Simulation summary

crystal  system  method  remark  theoretical average energy of the spin-minority P p gap state, referenced to the valence-band maximum [eV]  theoretical minority-spin P p in-gap band minimum relative to the VBM [eV]  theoretical upper band edge of the in-gap P p level (minority spin) above the VB edge [eV]  percent occupancy of the minority-spin P p level in the forbidden gap [%]  share on P of the minority-spin P p level in the gap [%]
HfS2 (P-3m1) with P on 2.08% of the S sites (6.2×10²⁰ cm⁻³)  bulk layered host at its undoped r2SCAN+rVV10 lattice constants, regularly spaced neutral dopants, without spin-orbit effects  r²SCAN on r²SCAN+rVV10 geometries  not checked against measurements; the valence band edge is ill-defined  0.50  0.43  0.56  0.0  33